Computed values

PBEsol predicts that Hf$_{0.5}$Zr$_{0.5}$O$_{2}$ (polar orthorhombic Pca2₁) doped with Gd on 12.5% of the cation sublattice and charge-balanced by vacancies on 3.12% of O sites (0 GPa, one Hf$_{14}$Zr$_{14}$Gd$_{4}$O$_{62}$ quasirandom supercell, spatially uniform +P to −P switching, cross-plane oxygen motion through Pbcm) (remark: the same calculation in r2SCAN+rVV10 missed its lab check; real films switch at far lower fields) has a theoretical intrinsic coercivity from the steepest slope of the polarization-reversal path, forward of 21.4 MV/cm and an intrinsic coercive field for backward switching, from the steepest slope of the energy path of 28.0 MV/cm.

r²SCAN gives a Ga atom (neighbours O at 1.85, 1.85, 1.88 and 1.90 Å; nearest metal Ga at 3.00 Å; 2.34 Å from the defect) at an O vacancy holding one H (charge 0; as H on metal; the missing O was bonded to 1 In and 3 Ga; nearest metals Ga at 1.9 Å, Ga at 2.1 Å, In at 2.3 Å, Ga at 2.3 Å and In at 3.5 Å) in amorphous In-Ga oxide (In:Ga = 1:5) (remark: not checked against measurements; a learned potential made the glass; it may ionize in a larger cell; this method's Ga and In couplings were 30 to 70% too small in two measured radicals; the isotropic part lacks core polarization; this form is never the stable one in HSE06) a ⁶⁹Ga Fermi-contact hyperfine constant of 88.1 MHz, a ⁶⁹Ga hyperfine tensor principal component with the smallest absolute value of 82.6 MHz, a principal ⁶⁹Ga hyperfine coupling constant of intermediate magnitude of 83.2 MHz and a largest-magnitude principal value of the ⁶⁹Ga hyperfine tensor of 98.4 MHz.

r2SCAN+rVV10 gives a shorted capacitor of polar (Pca21) Hf0.5Zr0.5O2 (001) between N-ended NbN(111) electrodes (8 cation planes thick, ordered alloy, rock-salt NbN strained to fit the film, abrupt single-domain model, polarization counted from cubic fluorite, at the interface that the polarization points away from) (remark: not checked against measurements; an electrode reconstructed; the film reconstructed here) a number of contacts per unit area between film Hf and electrode Nb atoms of 6.3 per nm², a minimum distance between Hf in the film and Nb in the electrode of 3.57 Å and an average Hf(film)–Nb(electrode) bond length of 3.78 Å.

r2SCAN+rVV10 predicts that an anatase TiO$_{2}$ supercell of 16 formula units with 1 Ti replaced by Ba and 2 H added interstitially (most stable of the configurations tested, unstressed, C2 space group, axes in the ideal anatase setting with a ≤ b) (remark: not checked against measurements) has a lattice parameter along the a axis of 3.760 Å, a cell length b of 3.760 Å, a c-axis lattice constant of 10.205 Å, a volume per formula unit of 36.06 Å³ and a largest deviation of α, β or γ from 90° of 0.5 °.

RPBE//rev-vdW-DF2 gives C2H6 adsorbed on N/Ti-terminated TiN(100) (remark: the same calculation in rev-vdW-DF2 missed its lab check) an adsorption energy E$_{ads}$ (negative = bound) of 0.17 eV and a formation energy with CH$_{4}$(g) and H$_{2}$(g) as reference states of 1.00 eV.

r2SCAN on r2SCAN+rVV10 geometries predicts that a Si atom (in F3Si; bonded to 3 F, and to Si of the surface) of reacted SiF4 (split into F3Si (on Si) and F (on Si)) on bare (100)-oriented silicon surface with asymmetric dimers in a primitive (2×2) pattern (0.85 nm⁻² coverage) (remark: other products may be lower) has a ground-state Bader charge of Si of 2.11 e, a Q$_{Bader}$ of Si (final state, incl. core-hole charge) of 2.17 e and a Bader electron gain ΔN of the adsorbate in response to core ionization (overestimates the transferred charge) of 0.57.

ωB97M-V/SMD//B3LYP-D4 predicts that the second intermediate in the aqueous cleavage of the Si-Si bond of SiH2(SiH3)-SiH3 (a cluster model of silicon) by F⁻ (3 further explicit waters, etchant at 1 mol/L, associative path; at this point: with the bond broken and a new group on the center) has a Wiberg bond index (WBI) for the Si-Si bond to the departing group of 0.07, an intrinsic atomic orbital (IAO) charge on the Si center of 0.85 e, an IAO charge on the leaving Si of -0.23 e and a Wiberg bond order (WBO) of the new silicon–fluorine bond of 0.54.

rev-vdW-DF2 predicts that the reaction CHC* → CH* + C* on Si-terminated tetragonal WSi2(112) (remark: not checked against measurements; the surface itself rearranges) has a reaction energy with each species adsorbed separately of 0.48 eV.